First-principles data

Calculations on monoclinic Sn3Ge5 in Cm, monoclinic with LAK yield an electronic DOS in a window of about ±0.4 eV centered on the Fermi energy of 0.048 states/eV per atom.
With r2SCAN, we obtain for the point defect Al_Ga in hexagonal CaPd2Ga3 in P6/mmm, hexagonal (1/18 substitution) an electronic DOS in a window of about ±0.4 eV centered on the Fermi energy of 0.408 states/eV per atom.
Calculations on the point defect Re_W (6-fold site) in hexagonal HfW2 in P63/mmc, hexagonal (1/24 substitution) with r2SCAN yield an electronic DOS in a window of about ±0.4 eV centered on the Fermi energy of 0.461 states/eV per atom.
Calculations on Ca3Ni4Si4N3 in I4/mmm with HSE06 yield an electronic DOS in a window of about ±0.4 eV centered on the Fermi energy of 0.182 states/eV per atom.